vdW-DF-C09 run on SiH8 [I-4m2], at 1 GPa finished: cell volume per atom = 9.4 Å³ per atom
SOGGA run on NbCu3 [I4/mmm] finished: cell volume per atom = 12.8 Å³ per atom
r2SCAN run on Fe3Pt2Pd3 [P-4m2] finished: cell volume per atom = 14.2 Å³ per atom
r2SCAN+D3(BJ) run on TaMo2S3Se3 [Cm], +1.5% biaxial strain in the (001) plane finished: cell volume per atom = 20.1 Å³ per atom